Calculated properties

* SnHgCuAgSe4 [I-4]: r²SCAN shear modulus 17 GPa
* InCdMgAgTe4 [I-4]: r2SCAN+rVV10 calculated density 5.35 g/cm3, energy relative to competing phases 7 meV/atom, crystal binding energy relative to isolated atoms 2.91 eV/atom
* Y3Sb [P42/n]: r²SCAN volume 30.0 Å³ per atom
* MnAl6Si2 [P-62m]: r²SCAN volume 15.4 Å³ per atom